Ca on Ga's site near the interface of Si3N4 on the polar faces of GaN, 3.0 Å into the GaN from interface 1, the Ga face, (0001), of GaN against Si3N4 by HSE06 (remark: one site in one model; this method missed its lab check) → E(0/-1) − E_V, with E_V of GaN 0.68 eV
vacancy on the Ga site near the interface of Al2SiO5 and GaN (0001), interface 2: N-polar GaN(000-1) against Al2SiO5, site 4.1 Å into GaN with 4 N neighbours by HSE06 (remark: one site in one model; a metastable level; this method missed its lab check) → E(+1/0) − E_V, with E_V of GaN 0.97 eV, E_C − E_t (+1/0, GaN) 2.24 eV, ε(+1/0) − E_VBM, a-Al2SiO5 1.92 eV, E_CBM(a-Al2SiO5) − ε(+1/0) 3.80 eV
S on N's site with added H near the interface of SiO2 on the polar faces of GaN, d = 3.9 Å into GaN, interface 1: Ga-polar GaN(0001)/SiO2 by r²SCAN (remark: one site in one model; a metastable level in HSE06; the same calculation in HSE06 missed its lab check) → E(+1/0) − E_V, with E_V of GaN 1.42 eV
carbon on the gallium site near the Al2O3/GaN(0001) interface, d = 3.3 Å into GaN, interface 1: Ga-polar GaN(0001)/Al2O3 by HSE06 (remark: one site in one model; a metastable level; includes a wider rearrangement of the stack; involves a charge at which the stack's own anions bond to each other; an unsure charge correction; this method missed its lab check) → E(+3/+2) − E_V, with E_V of GaN 2.50 eV